Computed values

- Ti3Mn2Au [P-3m1, No. 164]: r²SCAN shear modulus 24 GPa, Young's modulus 67 GPa
- GaSiO3 [C2/c, No. 15]: r²SCAN shear modulus 62 GPa, Young's modulus 161 GPa
- AuSn3Se2 [I4/mmm, No. 139]: r2SCAN+rVV10 shear modulus 26 GPa, Young's modulus 69 GPa
- Li3TaO4 [P2/c, No. 13]: r2SCAN+rVV10 shear modulus 67 GPa, Young's modulus 165 GPa
- Sr9Pb3O2 [P-3m1, No. 164]: r²SCAN shear modulus 31 GPa, Young's modulus 73 GPa
- Zr4Ni3Ir [Pmm2, No. 25]: LDA shear modulus 43 GPa, Young's modulus 118 GPa
- MgSn2As2 [R-3m, No. 166]: r2SCAN+rVV10 shear modulus 33 GPa, Young's modulus 83 GPa
- BiCuOS [P4/nmm, No. 129]: r²SCAN shear modulus 37 GPa, Young's modulus 99 GPa
- Al2SeS2 [I41md, No. 109]: r2SCAN+rVV10 shear modulus 23 GPa, Young's modulus 57 GPa
- Gd3Ga [Pm-3m, No. 221]: r²SCAN shear modulus 33 GPa, Young's modulus 81 GPa
- LiLa8Zn7C8 [Cm, No. 8]: r²SCAN shear modulus 12 GPa, Young's modulus 35 GPa
- FeTi2O5 [Cmcm, No. 63]: r2SCAN+U shear modulus 66 GPa, Young's modulus 177 GPa
- Li2FeScO4 [I-4m2, No. 119]: r2SCAN+U shear modulus 88 GPa, Young's modulus 216 GPa
- Sc3CdN [Pm-3m]: r²SCAN shear modulus 88 GPa, Young's modulus 209 GPa
- Cd2ZnSe3 [Cmc21, No. 36]: r²SCAN shear modulus 19 GPa, Young's modulus 50 GPa
- La4SiO2 [R-3m, No. 166]: r²SCAN shear modulus 18 GPa, Young's modulus 49 GPa